Compound & Symmetry & Theory & Magnetization M [Bohr magnetons per atom] \\
\hline
MoFe4 & I4/mmm & r²SCAN & 1.9 \\